Calculated properties

## C15H11NO4S (P-1)
r²SCAN+rVV10 results
N-site V_zz: -8.22 ×10²¹ V/m²
quadrupole asymmetry parameter for nitrogen: 0.47
N quadrupolar coupling magnitude: 4.06 MHz
highest ν_NQR(N): 3.53 MHz
S-site V_zz: 2.94 ×10²¹ V/m²
quadrupole asymmetry parameter for sulfur: 0.40

## Al1 N7 O2 Si5 Sr1 (P1)
r2SCAN meta-GGA results
bulk modulus B_0: 152 GPa

## lanthanum iron germanide La3FeGe2 (Pnma)
r2SCAN meta-GGA results
μ_0M: 0.078 T
P(E_F): -80 %

## Ba2CuO2I (P21/m)
r²SCAN+rVV10 results
effective electron mass in the b direction: 0.75 mₑ
m_e* at 18° from the (100) plane normal: 1.3 mₑ
m_e* at 18° from c: 2.2 mₑ